DFT results

Experimentally, AgGaO2 (β, Pna21) has a band gap of 2.1 eV. Calculations on α-silver gallium oxide (space group R-3m) with HSE06 hybrid DFT yield a calculated smallest direct gap of 3.47 eV.
Calculations on PbCu<sub>2</sub>SiS<sub>4</sub> (space group P3<sub>2</sub>21) with HSE06 hybrid DFT yield a calculated smallest direct gap of 2.56 eV.
With HSE06 hybrid DFT, we obtain for cesium tin phosphide (Cs<sub>2</sub>SnP<sub>2</sub>) (space group Ibam) a calculated smallest direct gap of 2.38 eV, a calculated band gap with SOC of 2.07 eV, a mass density of 3.93 g/cc and an E<sub>hull</sub> (compound itself excluded from the hull) of 1 meV atom⁻¹.
When Bi2MoO6 (Pca21) is measured, the optical gap is 2.77 eV (indirect-gap Tauc analysis, UV-Vis DRS Tauc plot). With HSE06 hybrid DFT, we obtain for bismuth molybdenum oxide (Bi<sub>2</sub>MoO<sub>6</sub>) (space group Pca2<sub>1</sub>) a calculated smallest direct gap of 3.25 eV and a calculated band gap with SOC of 3.20 eV.